Simulation summary

r²SCAN gives the fcc Ir Σ9 (221)[1-10] symmetrical tilt grain boundary containing P (interstitially segregated, 1.13 solute atoms per square nanometre) a minimum P-Ir distance of 2.21 Å, a net Bader charge of the P solute atom of 0.34 e and a grain boundary expansion relative to the clean boundary, measured along the boundary normal of 0.11 Å.